First-principles data

We ran r²SCAN+rVV10 on Sc2TiNi9 (P4/mmm) and found that its density of states within about 0.4 eV of the Fermi energy is 0.833 states/eV per atom. We ran vdW-DF3-opt1 on Se replacing Ir in pyrite-type iridium oxide (6.25% Se-doped) and found that its density of states within about 0.4 eV of the Fermi energy is 0.575 states/eV per atom. When a neutral vacancy on the Zn sublattice (next to 4 Ir and 6 Zn) in CaIr4Zn8 (I4/mmm) (26 atoms/cell) is calculated with r²SCAN+SOC, the density of states within about 0.4 eV of the Fermi energy is 0.403 states/eV per atom. When a neutral Cr interstitial in Cr2Ta2C3 (P-1) (35-atom cell) is calculated with hybrid DFT (HSE06), the density of states within about 0.4 eV of the Fermi energy is 0.351 states/eV per atom. When Pt replacing Fe in FeIr7 (I4/mmm) (1/4 substitution) is calculated with DFT-PBEsol, the density of states within about 0.4 eV of the Fermi energy is 0.979 states/eV per atom, the spin polarization ratio near the Fermi energy is 3.37 % and the maximum local spin moment is 2.628 Bohr magnetons. When Ni substituting for Al in Mo3Al2C (P4132) (1 in 8) is calculated with DFT (r2SCAN), the density of states within about 0.4 eV of the Fermi energy is 0.580 states/eV per atom. When neutral interstitial H in CaSc2In9 (P4/mmm) (24 atoms/cell) is calculated with DFT-PBEsol, the density of states within about 0.4 eV of the Fermi energy is 0.444 states/eV per atom. We ran DFT-PBEsol on Lu replacing Pt in fluorite-type PtSn2 (1/8 substitution) and found that its density of states within about 0.4 eV of the Fermi energy is 0.389 states/eV per atom.